Computed values

r2SCAN + SOC predicts that electrons in LaYCu2O2S2 (space group P4mm) has a highest power factor over relaxation time (with a coefficient of at least 100 microvolt per K, 300 K) of 3.8 ×10¹⁰ W/(m K² s).